Calculated properties

| compound | symmetry | case | theory | remark | result |
|---|---|---|---|---|---|
| ordered Sn0.375Si0.625C | #156 | external pressure of 1.5 GPa | r2SCAN+rVV10 | - | volume per atom 12.9 Å³ per atom |
| Zr2Sn2PtSe10 | #156 | - | r2SCAN+rVV10 | - | volume per atom 25.1 Å³ per atom |
| SrCoZnGa2 | #123 | - | MACE-MPA-0 (machine-learned potential) | - | frequency of the lowest Γ-point optical mode (negative values denote imaginary frequencies) 34.47 cm^-1 |
| Cs4MoS4 | #215 | fixed Rb4MoS4 cell | MACE-MPA-0 (machine-learned potential) | without LO-TO splitting | highest-frequency Γ mode without LO–TO splitting 328 cm^-1 |